We ran DFT-r2SCAN on an O vacancy with added NH near the interface of amorphous HfO2 on amorphous In2O3 (1.0 Å into the amorphous HfO2 from interface 1) (remark: one site in one model; the passivant doesn't stay bonded at the defect; its depth differs with its charge; the same calculation in HSE06 missed its lab check) and found that its thermodynamic transition level ε(+4/+3) relative to the valence band maximum of amorphous In2O3 is 0.52 eV and its thermodynamic transition level ε(+3/+1) relative to the valence band maximum of amorphous In2O3 is 0.69 eV.